Computed values

Compound, Symmetry, System, Theory, Remark, Result
Cd3AsCl2Br, "Pm, no. 6", "neutral point defect Cl_i, simulation box of 28 atoms", MS0, -, net spin magnetic moment per cell 1 Bohr magnetons; highest spin moment of any atom 0.183 Bohr magnetons
ordered Ga0.5Al2.5N2P, "P3m1, no. 156", "neutral point defect V_N (site 2 of 4), simulation box of 36 atoms", r²SCAN, doubtful, net spin magnetic moment per cell 0.471 Bohr magnetons; highest spin moment of any atom 0.022 Bohr magnetons
FeNaS2O8, "C2/m, no. 12", "point defect Mn_Fe, 1-in-4 replacement", GGA-PBEsol, "not the ground state; doubtful: the moment doesn't fit the electron count, so bands are partly filled on this k-mesh", net spin magnetic moment per cell 18.61 Bohr magnetons; highest spin moment of any atom 3.902 Bohr magnetons
BiMnNa, "P4/nmm, no. 129", "neutral point defect V_Bi, simulation box of 24 atoms", GGA-PBEsol, "doubtful: the moment doesn't fit the electron count, so bands are partly filled on this k-mesh", net spin magnetic moment per cell 0.556 Bohr magnetons; highest spin moment of any atom 3.866 Bohr magnetons
Sb4Te3, R-3m, "Mn substituting for Sb (6-fold site), 1 in 28", CAM-B3LYP, -, net spin magnetic moment per cell 6 Bohr magnetons; highest spin moment of any atom 4.620 Bohr magnetons
AlSc2YO6, "R3, no. 146", "neutral point defect V_Sc (site 2 of 2), simulation box of 40 atoms", GGA-PBEsol, -, net spin magnetic moment per cell 3 Bohr magnetons; highest spin moment of any atom 0.228 Bohr magnetons
PdPtS4, "C2/m, no. 12", "point defect Cl_S (next to 2 Pd and 1 Pt), 1-in-24 replacement", LDA, "doubtful: the moment doesn't fit the electron count, so bands are partly filled on this k-mesh", net spin magnetic moment per cell 0.673 Bohr magnetons; highest spin moment of any atom 0.095 Bohr magnetons
Cu2AgCo2, "R3m, no. 160", "point defect Al_Cu (next to 6 Co and 6 Cu), 1-in-14 replacement", r²SCAN, doubtful, net spin magnetic moment per cell 25.9 Bohr magnetons
SnAl2O5, "Cmcm, no. 63", "neutral point defect V_Sn, simulation box of 48 atoms", r²SCAN+rVV10, -, net spin magnetic moment per cell 4 Bohr magnetons; highest spin moment of any atom 0.815 Bohr magnetons
FrRb3Te2, P-4m2, "neutral Rb vacancy (site 1 of 3), 24-atom cell", GGA-PBEsol, "doubtful: the moment doesn't fit the electron count, so bands are partly filled on this k-mesh", net spin magnetic moment per cell 0.754 Bohr magnetons; highest spin moment of any atom 0.113 Bohr magnetons
ordered Cs0.5Rb0.5NaS, "P4mm, no. 99", "point defect Pb_Na, 1-in-8 replacement", LDA, "doubtful: the moment doesn't fit the electron count, so bands are partly filled on this k-mesh", net spin magnetic moment per cell 0.775 Bohr magnetons; highest spin moment of any atom 0.106 Bohr magnetons
Sr3Fe3Si2NbO14, P321, "B substituting for Si, 1 in 6", BEEF-vdW, not the ground state, net spin magnetic moment per cell 44 Bohr magnetons; highest spin moment of any atom 3.904 Bohr magnetons
rutile SnO2, "P4_2/mnm, no. 136", "point defect Co_Sn, 1-in-8 replacement", LDA+U, "doubtful: the moment doesn't fit the electron count, so bands are partly filled on this k-mesh", net spin magnetic moment per cell 4.801 Bohr magnetons; highest spin moment of any atom 3.204 Bohr magnetons
cubic ZrBaO3, -, "point defect H_O, 1-in-24 replacement", HSE, doubtful, net spin magnetic moment per cell 0.250 Bohr magnetons; highest spin moment of any atom 0.037 Bohr magnetons
InGa6AlN8, P3m1, "neutral N vacancy (site 7 of 8), 48-atom cell", r²SCAN+D4, "doubtful: the moment doesn't fit the electron count, so bands are partly filled on this k-mesh", net spin magnetic moment per cell 0.520 Bohr magnetons; highest spin moment of any atom 0.031 Bohr magnetons
ZnCd2S3, "Cm, no. 8", "neutral point defect V_Zn (site 2 of 2), simulation box of 36 atoms", PBEsol+D3(BJ), "doubtful: the moment doesn't fit the electron count, so bands are partly filled on this k-mesh", net spin magnetic moment per cell 0.979 Bohr magnetons; highest spin moment of any atom 0.119 Bohr magnetons
Mg6CoNiO8, P4/mmm, "neutral O vacancy (next to 5 Mg and 1 Ni), 32-atom cell", r²SCAN, "doubtful: the moment doesn't fit the electron count, so bands are partly filled on this k-mesh", net spin magnetic moment per cell 9.73 Bohr magnetons; highest spin moment of any atom 2.632 Bohr magnetons
LiSrCuF6, P312, "Cl substituting for F, 1 in 18", r²SCAN+rVV10, -, net spin magnetic moment per cell 6 Bohr magnetons; highest spin moment of any atom 1.240 Bohr magnetons
Zn2CdS3, "Cm, no. 8", "point defect Ag_Cd (site 2 of 2), 1-in-6 replacement", AM05, doubtful, net spin magnetic moment per cell 0.001 Bohr magnetons; highest spin moment of any atom 0.000 Bohr magnetons
B4 MgSe, -, "point defect Rh_Mg, 1-in-24 replacement", AM05, -, net spin magnetic moment per cell 3 Bohr magnetons; highest spin moment of any atom 1.732 Bohr magnetons
Rh2FeS4, "I4_1/amd, no. 141", "point defect Cl_S, 1-in-16 replacement", HSE, -, net spin magnetic moment per cell 14.99 Bohr magnetons; highest spin moment of any atom 3.138 Bohr magnetons
ordered Cs0.5Rb0.5CdP, "P-3m1, no. 164", "point defect Ge_P, 1-in-8 replacement", PBEsol+D3(BJ), doubtful, net spin magnetic moment per cell 0.467 Bohr magnetons; highest spin moment of any atom 0.047 Bohr magnetons
chalcopyrite CdGeAs2, I-42d, "Mg substituting for Ge, 10% Mg", PBEsol+D3(BJ), doubtful, net spin magnetic moment per cell 0.000 Bohr magnetons
SrGe2I6, -, "neutral I vacancy (next to 1 Ge and 2 Sr) in a sheet, 27-atom cell", GAM, -, net spin magnetic moment per cell 1 Bohr magnetons; highest spin moment of any atom 0.232 Bohr magnetons
Zr2HfS4Se2, "P3m1, no. 156", "vanadium-for-Hf substitution, 1-in-4 replacement", rVV10, -, net spin magnetic moment per cell 1 Bohr magnetons; highest spin moment of any atom 1.166 Bohr magnetons
MgTe, "F-43m, no. 216", "point defect Si_Te, 1-in-16 replacement", optPBE-vdW, -, net spin magnetic moment per cell 1.997 Bohr magnetons; highest spin moment of any atom 0.384 Bohr magnetons
FeCl3, "P1, no. 1", "point defect Zn_Fe (site 1 of 2), 1-in-8 replacement", vdW-DF-C09, -, net spin magnetic moment per cell 4.013 Bohr magnetons; highest spin moment of any atom 3.598 Bohr magnetons
CoSO4, "Pnma, no. 62", "neutral point defect V_O (1-fold site), simulation box of 48 atoms", r²SCAN+rVV10, not the ground state, net spin magnetic moment per cell 24 Bohr magnetons; highest spin moment of any atom 2.648 Bohr magnetons
NiWO4, C2/m, "Ga substituting for Ni (site 2 of 2), 1 in 4", LDA+U, -, net spin magnetic moment per cell 5 Bohr magnetons; highest spin moment of any atom 1.644 Bohr magnetons
MgCaRb2Sb2, "P-4m2, no. 115", "neutral point defect V_Rb, simulation box of 24 atoms", GGA-PBEsol, "doubtful: the moment doesn't fit the electron count, so bands are partly filled on this k-mesh", net spin magnetic moment per cell 0.805 Bohr magnetons; highest spin moment of any atom 0.089 Bohr magnetons
HfFe2PbO6, "Amm2, no. 38", "point defect H_O (next to 1 Fe and 1 Hf), H doping level: 16.7%", vdW-DF-cx, not the ground state, net spin magnetic moment per cell 9 Bohr magnetons; highest spin moment of any atom 3.880 Bohr magnetons
Nb2SrKO6F, "Immm, no. 71", "neutral point defect V_Nb, simulation box of 44 atoms", r²SCAN, -, net spin magnetic moment per cell 1 Bohr magnetons; highest spin moment of any atom 0.287 Bohr magnetons